the gas-phase insertion SiH(CH3)3 + GeH2 → CH3Si(CH3)2GeH3
functional: CCSD(T)//ωB97X-D3(BJ)
298 K reaction enthalpy: -178.1 kJ mol⁻¹

3C-SiC, N_i center, 3C polytype, charge 0, C2v symmetry, local vibrational mode: the 4th highest of 4, in a phonon gap
functional: r2SCAN
remark: its lab check passed, but had no case like this
harmonic wavenumber ν̃: 672 1/cm
harmonic LVM frequency (defect nitrogen as ¹⁵N instead of ¹⁴N): 669 1/cm

a-In–Ga–Zn–O with cation ratio In:Ga:Zn = 2:1:1, In atom (bonded to 6 O; 3.62 Å from the defect) at an O vacancy with one H 2.2 Å away (charge -1; as H on metal; the missing O was bonded to 1 In and 2 Ga; the metals nearest to the vacant site are Ga at 1.0 Å, Ga at 1.8 Å, In at 2.7 Å, In at 3.0 Å and Zn at 3.4 Å)
functional: r2SCAN
remark: such values missed their lab check, which had only other elements; a learned potential made the glass; metals trap two of the electrons, and in HSE06 such forms are almost never as stable as charge +1
quadrupole coupling constant C_Q of ¹¹⁵In: -194 MHz
asymmetry parameter of the nuclear quadrupole interaction: 0.42

Nb2O5 with an amorphous structure, reaction Nb-O + HBr → Nb-Br + H-O of one molecule with one Nb-O bond, for one 1.91 Å bond taken as typical, leaving O linking 2 Nb at 151°, attacked Nb 5-fold coordinated by O, before uptake of the gas molecule
functional: r2SCAN+rVV10
remark: a learned potential made the glass
atoms-in-molecules (AIM) charge on the Nb undergoing attack: 2.70 e
leaving O Bader charge: -1.18 e

cubic Y2O3, Ca_Y-F_O complex, charge -1, spin 1/2, on the Y site with 6 O at a mean 2.28 Å, about C1 symmetry, nucleus: Ca with 5 O at 2.27 to 2.38 Å and 1 F at 2.30 Å, part of the defect, 4.24 Å from the atom with the most spin
functional: r2SCAN on HSE06 geometries
remark: the isotropic part lacks core polarization
⁴³Ca Fermi-contact hyperfine constant: -2.09 MHz
anisotropic ⁴³Ca hyperfine constant b (A∥ = a + 2b): -0.09 MHz

trivalent silicon defect bonded to three oxygen atoms near the SiO2/Si(001) interface in model 2, 2.6 Å into the amorphous SiO2 from interface 1, total charge 0, reaction: Si-Cl + H2O → Si-OH + HCl
functional: HISS
remark: one path at one site in one model; not checked against measurements
IS energy vs. isolated neutral passivated site + H2O(g): -0.13 eV
saddle-point energy measured from the neutral passivated site and a gas-phase H2O molecule at infinite separation: 0.95 eV
ΔE of the final state (reference: passivated site alone at q = 0 and free H2O): -0.51 eV

rhombohedral YOF, Sc_Y center
functional: r2SCAN
remark: this charge state isn't settled; may be far off, from a poor partition
scandium Bader net charge at a total defect charge of +3: 2.18 e
scandium Bader net charge at a total defect charge of +2: 2.18 e
scandium Bader net charge at a total defect charge of -3: 2.08 e

single Mn adatom at an A step (with a square microfacet) of Ru(0001)
functional: RPBE
ΔE(terrace → step foot): -0.837 eV